compound & symmetry & case & functional & remark & computed band gap [eV] & experimental value \\
\hline
MgLu2HfO6 & R-3 & - & r²SCAN & doubtful: two programs disagree under PBEsol & 4.95 & - \\
LiRuF$_{6}$ & P312, no. 149 & biaxially strained by +3% in the (11-20) plane, cell otherwise fixed & BLYP & - & 1.09 & - \\
pyrite-type GeN$_{2}$ & Pa-3, no. 205 & - & HSEsol & - & 3.62 & - \\
Ag$_{2}$CdGeSeSTe$_{2}$ & Cm, no. 8 & - & HSE06 & - & 0.53 & - \\
MgSnO3 & P21/m & - & PBEsol & - & 2.39 & MgSnO3 (phase not stated): optical gap = 3.38 eV (film, direct allowed, spray-deposited from 1:1 Mg:Sn solution, annealed at 500 C, Tauc plot) \\
Mg$_{2}$GeO$_{4}$ & Imma, no. 74 & under 16 GPa pressure & HLE16 & - & 4.24 & Mg2GeO4 (spinel, Fd-3m): optical gap = 5.1 eV (film, spectroscopic ellipsometry) \\
PbSi$_{3}$CGe$_{3}$ & Pmm2, no. 25 & (100) biaxial strain, ε = +2.4% & r²SCAN & - & 0.00 & - \\
WAlO$_{4}$ & Cmmm, no. 65 & - & HISS & - & 0.00 & - \\
Mg$_{4}$SSe$_{2}$Te & P-4m2, no. 115 & uniaxial [110] strain of -1.6% & r²SCAN0 & - & 3.73 & - \\
zincblende InP & F-43m, no. 216 & under +3.6% shear between [110] and [001] & LDA (VWN) & - & 0.23 & unstrained InP (zincblende, F-43m): band gap = 1.29 eV (300 K) \\
Y2Ir2Cu & Immm & -1.5% uniaxial strain along [010] & r²SCAN & - & 0.00 & - \\
RhAl3 & C2/c & - & N12 & - & 0.00 & - \\